Calculated properties

Task: estimate the PBEsol on r2SCAN geometries result for one impact of a neutral 50 eV Ar atom on α-quartz SiO2(0001) with 9.7 geminal silanols per nm² after substituting Cl for 6.3 OH per nm² (incident along the normal, aimed at a point 0.1 Å from the highest Si atom, on a line that passes 1.97 Å from Cl 2.7 Å above the top and 1.32 Å from H 1.7 Å above the top, slab at 0 K, at the moment of the greatest force on the projectile) (remark: not checked against measurements; one trajectory, not a mean).
Answer: potential energy (relative to the slab at rest and the projectile far away) 20.46 eV

Task: estimate the DFT (r2SCAN) result for one impact of a neutral 25 eV Ne atom on clean (-111) surface of monoclinic HfO2 (incident along the normal, on a line that passes 0.80 Å from O 1.2 Å below the top and 1.59 Å from Hf 1.2 Å below the top, slab at 0 K, at the moment of the greatest force on the projectile) (remark: not checked against measurements; one trajectory, not a mean).
Answer: potential energy (relative to the slab at rest and the projectile far away) 10.71 eV

Task: estimate the RPBE on r2SCAN geometries result for one impact of a neutral 5 eV H atom on rearranged a-Si3N4 + F + NH system (incident along the normal, aimed at a point 0.1 Å from the highest Si atom, on a line that passes 0.69 Å from F 0.6 Å above the top and 0.10 Å from Si 0.8 Å below the top, slab at 0 K, at the moment of the greatest force on the projectile) (remark: not checked against measurements; one trajectory, not a mean; a learned potential made the glass).
Answer: potential energy (relative to the slab at rest and the projectile far away) 3.91 eV

Task: estimate the r2SCAN+rVV10 on r2SCAN geometries result for one impact of a neutral 50 eV Ar atom on clean Si(100)-p(2×2) asymmetric-dimer surface after addition of 13.5 F/nm² (incident along the normal, on a line that passes 1.99 Å from F 0.9 Å above the top and 1.23 Å from F 0.2 Å below the top, slab at 0 K, at the moment of the greatest force on the projectile) (remark: not checked against measurements; one trajectory, not a mean).
Answer: potential energy (relative to the slab at rest and the projectile far away) 8.85 eV

Task: estimate the DFT (r2SCAN) result for one impact of a neutral 25 eV F atom on free monolayer of h-BN (incident along the normal, on a line that passes 0.71 Å from B at the top and 0.73 Å from N at the top, slab at 0 K, at the moment of the greatest force on the projectile) (remark: not checked against measurements; one trajectory, not a mean).
Answer: potential energy (relative to the slab at rest and the projectile far away) 11.99 eV

Task: estimate the r2SCAN+rVV10 on r2SCAN geometries result for one impact of a neutral 25 eV Xe atom on bare Mo(110) (incident along the normal, aimed at a point 0.1 Å from the highest Mo atom, on a line that passes 0.10 Å from Mo at the top and 1.47 Å from Mo 2.1 Å below the top, slab at 0 K, at the moment of the greatest force on the projectile) (remark: not checked against measurements; one trajectory, not a mean).
Answer: potential energy (relative to the slab at rest and the projectile far away) 11.71 eV